{"formula": "Ba2MgSr", "sg": "P4/mmm", "case": "(110) facet, 9.2 Å thick layer", "xc": "DFT-r2SCAN", "workfunction [eV]": 2.5}
{"formula": "Se2Sn", "case": "Bi_Se center in a sheet, 1 of 24 replaced", "xc": "DFT-PBEsol", "remark": "doubtful", "workfunction [eV]": 5.5}
{"formula": "Al4Co3", "sg": "R-3m", "case": "(0001) facet, 19.2 Å thick layer", "xc": "DFT-PBEsol", "workfunction [eV]": 4.5}
{"formula": "BaPd2Sb2", "sg": "P4/nmm", "case": "(100) facet, 9.4 Å thick layer", "xc": "HSE12s", "workfunction [eV]": 3.9}
{"formula": "Y5InAl4", "sg": "P4/mmm", "case": "(110) surface, 10.1 Å film", "xc": "DFT (LDA)", "workfunction [eV]": 3.6}
{"formula": "BiNiSe", "case": "(001) thin film, t ≈ 9 Å, outermost Bi atoms replaced with As", "xc": "DFT-PBEsol", "workfunction [eV]": 4.7}
{"formula": "AuBaO2", "sg": "R-3m", "case": "(11-20) facet, 6.3 Å thick layer", "xc": "BEEF-vdW", "workfunction [eV]": 4.6}
{"formula": "AlCY", "sg": "Cmcm", "case": "(110) facet, 16.2 Å thick layer", "xc": "HISS", "workfunction [eV]": 3.2}
{"formula": "Sc3Pt2In", "sg": "P4/mmm", "case": "(101) surface, 6.3 Å film", "xc": "DFT-r2SCAN", "workfunction [eV]": 3.9}
{"formula": "CoZr4", "sg": "Ibam", "case": "(010) facet, 12.6 Å thick layer", "xc": "DFT (LDA)", "workfunction [eV]": 2.8}
{"formula": "BiCo2O6", "sg": "P-31m", "case": "(11-20) facet, 9.7 Å thick layer", "xc": "DFT-PBEsol", "workfunction [eV]": 6.3}
{"formula": "SnSr2", "sg": "Pnma", "case": "(001) facet, 5.0 Å thick layer", "xc": "DFT-PBEsol", "workfunction [eV]": 2.1}